First-principles data

r2SCAN+rVV10 run on α-cristobalite SiO2(101) surface with 4.9 single silanol groups per nm², band of the bend of OH bonded to Hf and Si (mixed with the Hf-O stretch of OH bonded to Hf; the lower in wavenumber of 2 such; one mode per cell) at the reacting site after the step O-Hf(C5H5)(OH)2* + H2O → O-Hf(OH)3* + CpH (earlier: HfCp(NMe2)3 binds at O-H and loses NMe2 as HNMe2, then H2O replaces the grafted group's NMe2 with OH, releasing HNMe2 (twice)), computational cell 1.6 nm² in area (remark: the product may have lower forms; less sure, as it couples to atoms that were held) finished: share of the named motion in the band = 60 %